Computed values

When the (010) monoclinic ordered In₀.₅Ga₀.₅P₀.₇₅As₀.₂₅ surface (Cm, monoclinic) (slab thickness = 10.1 Å) is calculated with r2SCAN+D3(BJ), the E_vac − E_CBM is 3.78 eV.
We ran GGA-PBEsol on the (100) monoclinic ordered In₀.₆Al₀.₄P surface (C2, monoclinic) (slab thickness = 9.0 Å) and found that its E_vac − E_CBM is 4.42 eV.
When neutral selenium on the indium site (Se(In)) in a sheet of InSbSSe₂ (35 atoms per supercell) is calculated with r²SCAN (remark: doubtful), the E_vac − E_CBM is 4.65 eV.
We ran GGA-PBEsol on the (110) orthorhombic ordered Mg₀.₅Cd₀.₅Te surface (Pmc2₁, orthorhombic) (slab thickness = 7.9 Å) and found that its E_vac − E_CBM is 3.69 eV.
When the (001) facet of tetragonal lithium uranium nitride (LiUN₂) (I4₁/amd, tetragonal) (slab thickness = 11.0 Å) is calculated with r²SCAN, the E_vac − E_CBM is 1.85 eV.
We ran mTASK on a slab model of the (010) surface of strontium tin selenide (SrSn₂Se₃) (film thickness ~11 Å, plane indexed on the ordered lattice) and found that its E_vac − E_CBM is 2.60 eV.
When the (100) facet of tetragonal barium zinc titanium selenide (BaZnTiSe₄) (P4/nbm, tetragonal) (slab thickness = 8.1 Å) is calculated with HSE, the E_vac − E_CBM is 3.67 eV.
We ran r2SCAN+D3(BJ) on the (110) CsCl-type caesium hydride surface (slab thickness = 13.1 Å) (remark: doubtful: the cell, or its vacuum, may be too small for this result) and found that its E_vac − E_CBM is 0.38 eV.